Computed values

Formula & Symmetry & Case & Functional & Remark & Closest titanium–sulfur distance, charge state +4 [Å] \\
\hline
1T-HfS2 & P-3m1 & interstitial Ti & HSE06 & the guest may have taken a host atom's site & 2.31 \\